DFT results

amorphous mixed oxide of indium, gallium and zinc in the atomic proportions 2:1:3, O atom (bonded to 2 In, 1 Ga and 1 Zn at 1.95 to 2.49 Å), pristine structure from quench run 3 | HSE06 on r2SCAN geometries (remark: such values missed their lab check; a learned potential made the glass; the sign means little, as η is near 1) | C_Q(¹⁷O) 3.09 MHz
amorphous mixed oxide of indium, gallium and zinc in the atomic proportions 1:3:6, O atom (bonded to 2 Ga and 2 Zn; 3.55 Å from the defect) at interstitial H (charge -1; as a hydroxyl; nearest metals Ga at 2.3 Å, Zn at 2.3 Å, Zn at 2.6 Å, Zn at 2.7 Å and Zn at 2.8 Å) | HSE06 on r2SCAN geometries (remark: such values missed their lab check; a learned potential made the glass; metals trap two of the electrons, and in HSE06 such forms are almost never as stable as charge +1) | C_Q(¹⁷O) -2.24 MHz
amorphous mixed oxide of indium, gallium and zinc in the atomic proportions 3:1:1, O atom (bonded to 2 In, 1 Ga and 1 Zn; to 1 In, 1 Ga and 1 Zn without the defect; 3.69 Å from the defect) at an O vacancy holding two H (charge 0; as two H on metals; the missing O was bonded to 1 In and 2 Ga; nearest metals Ga at 2.0 Å, Ga at 2.2 Å, In at 2.7 Å, In at 3.4 Å and In at 3.6 Å) | HSE06 on r2SCAN geometries (remark: such values missed their lab check; a learned potential made the glass) | C_Q(¹⁷O) 4.31 MHz
amorphous mixed oxide of indium, gallium and zinc in the atomic proportions 1:2:1, O atom (bonded to 1 In, 1 Ga and 1 Zn at 1.84 to 2.10 Å), pristine structure from quench run 8 | HSE06 on r2SCAN geometries (remark: such values missed their lab check; a learned potential made the glass) | C_Q(¹⁷O) 4.91 MHz
amorphous mixed oxide of indium, gallium and zinc in the atomic proportions 5:1:3, O atom (bonded to 4 In and 1 Zn at 2.14 to 2.57 Å), pristine structure from quench run 6 | DFT-r2SCAN (remark: such values missed their lab check; a learned potential made the glass) | C_Q(¹⁷O) -2.27 MHz | quadrupolar asymmetry parameter η_Q 0.47
a-InZnO (In:Zn = 1:5), O atom (of a hydroxyl; neighbours Zn at 1.93 Å (which has 4 O), Zn at 1.93 Å (4 O); H at 1.022 Å; 1.02 Å from the defect) at interstitial H (charge -1; as a hydroxyl; nearest metals Zn at 2.4 Å, Zn at 2.6 Å, Zn at 2.7 Å, Zn at 2.9 Å and Zn at 3.0 Å) | LAK on r2SCAN geometries (remark: such values missed their lab check; a learned potential made the glass; it may ionize in a larger cell; metals trap two of the electrons, and in HSE06 such forms are almost never as stable as charge +1) | C_Q(¹⁷O) -4.44 MHz | quadrupolar asymmetry parameter η_Q 0.80
amorphous In2O3, O atom (bonded to 4 In; to 3 In without the defect; 2.37 Å from the defect) at interstitial H (charge -1; as H on metal; nearest metals In at 1.8 Å, In at 2.0 Å, In at 2.9 Å, In at 3.1 Å and In at 3.1 Å) | LAK on r2SCAN geometries (remark: such values missed their lab check; a learned potential made the glass; usually not the lowest form at this charge; includes a lasting rearrangement of the glass) | C_Q(¹⁷O) 3.52 MHz
a-GaZnO (Ga:Zn = 2:1), O atom (bonded to 2 Ga and 1 Zn at 1.81 to 1.92 Å), pristine structure from quench run 7 | DFT-r2SCAN (remark: such values missed their lab check; a learned potential made the glass) | C_Q(¹⁷O) 5.95 MHz | quadrupolar asymmetry parameter η_Q 0.31
a-InZnO (In:Zn = 2:1), O atom (bonded to 2 In and 2 Zn; 3.18 Å from the defect) at interstitial H (charge -1; as H on metal; nearest metals In at 1.9 Å, In at 2.0 Å, Zn at 2.5 Å, Zn at 2.8 Å and In at 3.0 Å) | DFT-r2SCAN (remark: such values missed their lab check; a learned potential made the glass; usually not the lowest form at this charge; the sign means little, as η is near 1) | C_Q(¹⁷O) -1.04 MHz | quadrupolar asymmetry parameter η_Q 0.93
amorphous InGaZnO4, O atom (bonded to 1 In, 1 Ga and 1 Zn; 2.72 Å from the defect) at an O vacancy with one H 2.2 Å away (charge -1; as H on metal; the missing O was bonded to 1 Ga and 2 Zn; the metals nearest to the vacant site are Zn at 1.6 Å, Ga at 1.7 Å, Zn at 1.7 Å, Zn at 2.7 Å and Zn at 3.3 Å) | LAK on r2SCAN geometries (remark: such values missed their lab check; a learned potential made the glass; it may ionize in a larger cell; metals trap two of the electrons, and in HSE06 such forms are almost never as stable as charge +1) | C_Q(¹⁷O) 4.10 MHz
a-InGaO (In:Ga = 1:5), O atom (bonded to 2 In and 2 Ga; 3.20 Å from the defect) at interstitial H (charge +1; as a hydroxyl; nearest metals Ga at 2.5 Å, Ga at 2.6 Å, In at 2.8 Å, Ga at 2.8 Å and Ga at 2.8 Å) | LAK on r2SCAN geometries (remark: such values missed their lab check; a learned potential made the glass; includes a lasting rearrangement of the glass) | C_Q(¹⁷O) 1.91 MHz
amorphous In-Ga-Zn oxide (In:Ga:Zn = 2:3:1), O atom (bonded to 3 Ga at 1.85 to 1.91 Å), defect-free, quenched sample 5 | HSE06 on r2SCAN geometries (remark: such values missed their lab check; a learned potential made the glass) | C_Q(¹⁷O) 5.10 MHz
amorphous In-Ga oxide (In:Ga = 1:1), O atom (bonded to 2 In and 1 Ga; to 3 In and 1 Ga without the defect; 3.31 Å from the defect) at interstitial H (charge +1; as a hydroxyl; nearest metals Ga at 2.5 Å, In at 2.6 Å, In at 2.9 Å, Ga at 3.1 Å and Ga at 3.2 Å) | LAK on r2SCAN geometries (remark: such values missed their lab check; a learned potential made the glass; the sign means little, as η is near 1) | C_Q(¹⁷O) -3.89 MHz
amorphous mixed oxide of indium, gallium and zinc in the atomic proportions 2:1:2, O atom (bonded to 1 In, 1 Ga and 2 Zn; 2.48 Å from the defect) at an O vacancy holding one H (charge +1; as H on metal; the missing O was bonded to 1 Ga and 3 Zn; nearest metals Zn at 2.0 Å, Zn at 2.2 Å, Ga at 2.3 Å, Zn at 2.7 Å and Zn at 3.3 Å) | HSE06 on r2SCAN geometries (remark: such values missed their lab check; a learned potential made the glass) | C_Q(¹⁷O) 3.22 MHz
amorphous In-Zn oxide (In:Zn = 1:3), O atom (bonded to 1 In and 2 Zn at 1.94 to 2.09 Å), defect-free, quenched sample 7 | DFT-r2SCAN (remark: such values missed their lab check; a learned potential made the glass) | C_Q(¹⁷O) -4.71 MHz | quadrupolar asymmetry parameter η_Q 0.57
amorphous In-Ga oxide (In:Ga = 1:2), O atom (bonded to 1 In and 2 Ga; 2.90 Å from the defect) at interstitial H (charge -1; as H on metal; nearest metals In at 1.8 Å, In at 1.9 Å, Ga at 2.6 Å, Ga at 3.0 Å and Ga at 3.1 Å) | DFT-r2SCAN (remark: such values missed their lab check; a learned potential made the glass; usually not the lowest form at this charge; includes a lasting rearrangement of the glass) | C_Q(¹⁷O) 5.25 MHz | quadrupolar asymmetry parameter η_Q 0.76